compound & space group & experiment & method & total magnetic moment per atom [μB/atom] \\
\hline
Sc12NiIn3 & P4/mmm & - & r²SCAN & 0.3 \\
Fe2Ni & P-3m1 & - & r²SCAN & 2.1 \\
Ca4CrCo2C5 & C2/m & - & r²SCAN & 0.0 \\
Ce2Th3PuP6 & C2/m & - & r²SCAN & 0.3 \\
Ni2Ru & C2/m & - & r²SCAN & 0.4 \\
Ti8Nb2Rh & C2/m & - & r²SCAN & 0.0 \\
VFe5Pt6 & Cmmm & - & r²SCAN & 1.3 \\
Cs2CdU3O12 & R-3m & - & r²SCAN & 0.1 \\
Cr2IrC & R3m & - & r²SCAN & 0.0 \\
MgFe2(PO4)2 & P1 & - & r2SCAN+U & 0.0 \\
Ba2RhAuAs2 & P-6m2 & - & r2SCAN+rVV10 & 0.0 \\
Li3Sc2NpS6 & C2/m & - & r²SCAN & 0.0 \\
Bi2FePdO6 & P2_1/c & - & r2SCAN+U & 0.0 \\
Cu3GaCr8Se16 & R3m & - & r²SCAN & 0.8 \\
Tl3Mn2HfTe6 & C2/m & - & r2SCAN+rVV10 & 0.8 \\
Y2Ta4Al3C3 & C2/c & - & r²SCAN & 0.1 \\
TiTe & Pnma & - & r²SCAN & 0.0 \\
AgMnO3 & Im-3 & - & r2SCAN+U & 0.7 \\
CrPd5Cu2 & Pbam & - & r²SCAN & 0.4 \\
SrRuO3 & Cmmm & SrRuO3 (orthorhombic perovskite, Pnma): saturation moment per atom = 0.28 μB & r²SCAN & 0.0 \\
4H-BaSrMn2O6 & - & - & r2SCAN+U & 0.0 \\
Cs2PuO4 & I4/mmm & - & r2SCAN+U & 0.0 \\
Y2CF & P2/m & - & r²SCAN & 0.0 \\
Sc2CoGa & Fm-3m & - & r²SCAN & 0.0 \\